formula	space group	method	heat of formation [eV per atom]
AuZn2Al	I-4m2, No. 119	TM	-0.1